Simulation summary

crystal  space group  lab value  method  remark  bulk elastic modulus [GPa]
ThPtPb  P-62m  -  PET-OMat-S (machine-learned potential)  -  107
rhombohedral Eu2SeTe  R-3m  -  SevenNet-l3i5 (machine-learned potential)  -  29
trigonal PbCd2SSe2  P-3m1  -  PET-MAD-S 1.6 (machine-learned potential)  -  63
cubic MgPb3  Pm-3m  -  PET-OMat-S (machine-learned potential)  -  40
monoclinic ZnCdSc4Se8  C2  -  PET-MAD-S 1.6 (machine-learned potential)  -  27
monoclinic Ta3NbO8  P2/m  -  PET-OMat-S (machine-learned potential)  -  236
trigonal elemental selenium (Se)  P3_121  bulk modulus 9.1 GPa (hexagonal, 298 K)  PET-MAD-S 1.6+D3(BJ) (machine-learned potential)  doubtful: it relaxed to a cell whose proportions differ from the given one's by over 8%  13
monoclinic Cu7Zn  P2/m  -  MACE-MPA-0 (machine-learned potential)  -  124